First-principles data

Q: What does HSE06 give for In₂GaAsP₂ in Cm?
A: The calculated energy band gap is 0.0 eV.

Q: What does r2SCAN give for WC-type NbN in P-6m2?
A: The lowest zone-center optical phonon frequency (negative if imaginary) is 520.3 cm-1.

Task: estimate the MACE-MPA-0 (machine-learned potential) result for Ti₂VSn in Ama2.
Answer: formation energy from the elements -0.2 eV per atom

Task: estimate the PET-MAD-S 1.6 (machine-learned potential) result for MgHg₄STe₄ in Imm2.
Answer: formation energy from the elements -0.4 eV per atom

Task: estimate the r2SCAN result for ScRhAu4 in C2/m.
Answer: formation energy from the elements -0.4 eV per atom

Task: estimate the rVV10 result for HfTiS₃Se in Cm (remark: doubtful: it relaxed to a cell whose proportions differ from the given one's by over 8%).
Answer: C33 44.26 GPa, C44 10.70 GPa and Poisson's ratio (Hill) 0.240

Task: estimate the r2SCAN result for LiLa₂AgO₂Se₂ in P-4m2.
Answer: directionally averaged hole effective mass (harmonic mean) 0.590 m_0

Task: estimate the HSE06 result for Ti₃TaIn₂C₂ in P3m1.
Answer: cell volume per atom 15 Å^3/atom

Q: What does vdW-DF-C09 give for FeGa in Cmcm (remark: not the ground state)?
A: The mean density of states in a window of roughly ±0.2 eV centred on EF is 0.936 states/eV per atom, the mean Fermi speed is 2.613 10⁵ m/s, the spin polarization near the Fermi level is -55.16 % and the largest local spin magnetic moment μ_spin is 2.051 μ_B.

Q: What does PBEsol give for Y₄In₃GaSe₂ in Pm (uniaxial [010] strain of +1.6%)?
A: The lowest zone-center optical phonon frequency (negative if imaginary) is 51.44 cm-1.

Task: estimate the MACE-MPA-0 (machine-learned potential) result for Ba2AuAlO4 in P4/mmm.
Answer: K0 93 GPa

Task: estimate the PET-OMat-S (machine-learned potential) result for Ca2Au2CoNiP4 in C222 (remark: without LO-TO splitting).
Answer: highest-frequency Γ mode without LO–TO splitting 381 cm-1